First-principles data

Q: What does DFT-r2SCAN give for IrYbH3 (space group #221)?
A: The mass density is 12.55 g/cm^3, the formation energy with respect to competing phases is 80 meV per atom, the atomization energy per atom is 3.80 eV per atom and the total DOS at the Fermi energy is 0.54 per eV per atom.

Task: estimate the DFT-HSE06 result for uranium(VI) oxide (space group #194).
Answer: calculated electronic band gap 3.18 eV
In experiments on UO3 (phase not stated), the band gap is 2.3 eV.

Q: What does PBEsol with the coupling to phonons give for La2Th (space group I4/mmm)?
A: The electronic specific heat coefficient γ is 13.88 mJ/(mol K²).

Task: estimate the DFT-PBEsol result for niobium tin carbide MAX phase.
Answer: thermal pressure coefficient at 300 K (PBEsol) 3.61 MPa/K and PBEsol magnitude of the mean linear thermal expansivity at T = 300 K 6.9 10⁻⁶/K

Task: estimate the r2SCAN+D4 result for lithium tetrachloroiodate (space group #15).
Answer: cell volume per atom 25.4 Å^3/atom

Q: What does DFT-HSE06 give for TlKTe2 (space group #194)?
A: The calculated electronic band gap is 1.39 eV.

Task: estimate the DFT-HSE06 result for LiCdInS2 (space group P3m1).
Answer: E_f -0.75 eV per atom

Q: What does DFT-r2SCAN give for tin(II) bromide iodide (space group #62)?
A: The conduction-band density of states effective mass is 1.86 m0, the minimum directional electron effective mass is 0.30 m0, the effective electron mass m_n* in the direction of largest mass is 0.86 m0, the energy separation to the next conduction band at the CBM is 0.18 eV, the hole DOS mass is 1.42 m0 and the lowest hole effective mass in any crystal direction is 0.78 m0.

Task: estimate the r2SCAN+rVV10 result for ScHBr (space group #166).
Answer: cell volume per atom 17.0 Å^3/atom

Q: What does the Bethe-Salpeter equation (on r2SCAN's bands) give for α-gallium orthoarsenate (space group #152) (gap: G0W0)?
A: The E_b^BSE (lowest singlet exciton) is 0.909 eV, the splitting between the lowest singlet and the lowest bright exciton is 490 meV, the E(first non-dark singlet) − E(S_1) is 0.000 meV, the total oscillator strength of the first bright excitonic transition is 0.78 per nm³, the oscillator strength of the first bright exciton along its strongest polarization direction is 2.4 per nm³ and the energy of the lowest singlet exciton relative to the lowest triplet is 343.8 meV.

Task: estimate the DFT-r2SCAN result for Li2GeO3 (space group Cmc21).
Answer: low-frequency dielectric constant 6.5
Measurements on it find a static permittivity of 9.5 (single crystal, SAW substrate).

Q: What does vdW-DF-cx give for Pb2BaCl6 (space group #150)?
A: The cell volume per atom is 27.0 Å^3/atom.